{"formula": "Zr4InSn", "sg": "P4/mcc", "xc": "r2SCAN meta-GGA", "interband imaginary permittivity ε″ at 3 eV": 13, "interband imaginary permittivity ε″ at 5 eV": 10}
{"formula": "Au2Sb", "sg": "Cmcm", "xc": "r2SCAN meta-GGA", "nearest-neighbour Au–Sb distance [Å]": 2.77}
{"formula": "Ba2Pd4In5", "sg": "Fmmm", "xc": "r2SCAN meta-GGA", "average QTAIM atomic volume of Ba [Å3]": 28.9, "average QTAIM atomic volume of Pd [Å3]": 25.3, "average QTAIM atomic volume of In [Å3]": 23.8}
{"formula": "iron(III) niobate (FeNbO4)", "sg": "C2/m", "experiment": "FeNbO4 (phase not stated): band gap 2.05 eV (indirect, photoelectrolysis quantum efficiency)", "xc": "HSE06 hybrid DFT", "calculated energy band gap [eV]": 3.69}
{"formula": "Ba3BPS7", "sg": "Pnma", "xc": "r2SCAN+rVV10", "nearest-neighbour B–S distance [Å]": 1.82, "nearest-neighbour P–S distance [Å]": 2.04, "nearest-neighbour Ba–S distance [Å]": 3.07}
{"formula": "Fe2TiO4", "sg": "P21", "xc": "r2SCAN+U", "3d orbital population per Fe atom (occupied states)": 6.2, "occupied Fe 3d band centre relative to the VBM [eV]": -3.34, "3d orbital population per Ti atom (occupied states)": 1.9, "occupied Ti 3d band centre relative to the VBM [eV]": -4.68, "2p orbital population per O atom (occupied states)": 5.1, "occupied O 2p band centre relative to the VBM [eV]": -4.09}
{"formula": "Cs4Rb3NaF8", "sg": "R-3m", "xc": "r2SCAN meta-GGA", "ΔHf [eV atom⁻¹]": -2.82}
{"formula": "Fr2Ni3Se4", "sg": "Fmmm", "xc": "HSE06 hybrid DFT", "calculated energy band gap [eV]": 1.96}
{"formula": "LiCe2AgO2Te2", "sg": "P-4m2", "xc": "r2SCAN meta-GGA", "ΔHf [eV atom⁻¹]": -2.25}
{"formula": "Zr4NbAu3", "sg": "P4/mmm", "xc": "r2SCAN meta-GGA", "real permittivity ε′ at 633 nm": -6.3, "ε2 at 633 nm": 15}
{"formula": "Ba5Ho8Mn4O21", "sg": "I4/m", "xc": "r2SCAN+U", "EFG Vzz (Mn) [×10²¹ V/m²]": 4.64, "Mn quadrupolar asymmetry parameter ηQ": 0.18, "magnitude of the Mn quadrupole coupling constant [MHz]": 37.0, "highest-frequency Mn NQR line [MHz]": 11.0}
{"formula": "Na3CeSc2S6", "sg": "C2/m", "xc": "r2SCAN shifted to the HSE06 gap", "index of refraction at 589 nm for light polarized perpendicular to the ab-plane": 2.10, "index of refraction along b at a wavelength of 589 nm": 2.25, "refractive index na at 589 nm": 2.25}
{"formula": "MnTa3S8", "sg": "P63mc", "xc": "r2SCAN meta-GGA", "calculated band-gap energy (incl. SOC) [eV]": 0.00}
{"formula": "Ta2VMn", "sg": "P4/mmm", "xc": "r2SCAN meta-GGA", "d ln μ/d ln V of the magnetic moment μ": 8.05, "bulk modulus [GPa]": 196}
{"formula": "Pd6AuIn", "sg": "C2/m", "xc": "r2SCAN meta-GGA", "volume-normalised absorption cross-section of a small spherical particle in water over 400–700 nm [μm²/μm³]": 19, "volume-normalised absorption cross-section of a small spherical particle in water over 700–1350 nm [μm²/μm³]": 4.4}
{"formula": "Ca3Rh2Ag", "sg": "P4/mmm", "xc": "r2SCAN meta-GGA", "nearest-neighbour Ca–Rh distance [Å]": 2.91, "nearest-neighbour Ca–Ag distance [Å]": 3.20}